Crystal, Space group, Case, Functional, Result
"SiC: 4H-SiC with 1 B, 2 C and 1 O added, and 1 Si removed, in charge state −1, structure 29fdfd", -, -, DFT-r2SCAN, total energy change from the initial state -2.22 eV
BaMo2P2, I4/mmm, -, DFT-PBE, ΔEf -0.7 eV atom⁻¹
"ATS-SiO2 (314 K, 3 bar)", -, -, PBE-D3(BJ), energy relative to quartz 10.2 kJ/mol per T
ThCuNS, P4/nmm, -, DFT-HSE06, theoretical bandgap 2.4 eV
PdZr2H2, I4/mmm, (101) face, DFT-PBE, vacuum work function 4.0 eV
In2CuSe3Br, Cm, -, DFT-r2SCAN, net spin moment 0.0 Bohr magnetons per atom
CaMn4Al8, I4/mmm, -, DFT-r2SCAN, average volume per atom 16 Å³ per atom
Si dimer terminated by F on the left atom and H on the right at a strain of +1%, -, -, "VASP (PBE, half hole)", Si(2p) core-electron binding energy shift at the left atom 1.05 eV; right-atom Si 2p core level shift 0.15 eV